Simulation summary

Task: estimate the hybrid DFT (HSE06) result for the Cl_i–S_Si center in c-elemental silicon (charge 0, spin 1/2, about Cs symmetry, nucleus: Si with 4 Si at 2.35 to 2.36 Å, 3.4 Å from the atom with the most spin).
Answer: Voronoi spin population of the atom 0.026 electrons, site-projected net spin of s character (PAW sphere) 0.004 electrons and d-orbital spin population in the atom's PAW sphere 0.003 electrons